First-principles data

hexagonal ordered GaTe0.5Se0.5 [P-6m2], ordered P-6m2 structure with 30% unlike-atom pairs | SevenNet-l3i5+D3(BJ) (machine-learned potential) | average volume per atom: 28 Å³ per atom
monoclinic IInTe [P21/c] | PBE+D3(BJ) | directional harmonic mean hole mass ⟨1/mh*⟩⁻¹: 0.580 m_e
monoclinic Ge3Ni3PtSi [Pm] | PET-OMat-S (machine-learned potential) | softest optical mode frequency at q = 0 (negative if unstable): 90.52 cm-1
Au2In3Sb [R3m], +2% biaxial strain in the (0001) plane, other dimensions held | PBE | N(E) within ~0.2 eV of EF: 0.383 states/eV per atom | mean biaxial stress (tension positive): 2.308 GPa
monoclinic CdO4Sn3 [C2/m], under biaxial strain of +3.6% in the (001) plane | rev-vdW-DF2 | distance from tin to the furthest atom in its first coordination sphere: 2.514 Å | strain along the (001) plane normal: -3.391 %
trigonal GaIn3S2Te2 [P3m1] | optB88-vdW (remark: doubtful: the gap is so narrow that the bands may be inverted) | directional harmonic mean hole mass ⟨1/mh*⟩⁻¹: 0.171 m_e
monoclinic O8Si3Te [C2] | MACE-MPA-0 (machine-learned potential) | softest optical mode frequency at q = 0 (negative if unstable): -43.47 cm-1
rhombohedral BrMn2Sb [R3m] | rev-vdW-DF2 | ΔEf: 0.0 eV per atom